MgPtPdSn (Pmmm, No. 47) by mBEEF -> density of states within about 0.2 eV of the Fermi level 0.344 states/eV per atom, mean Fermi velocity 8.751 10⁵ m/s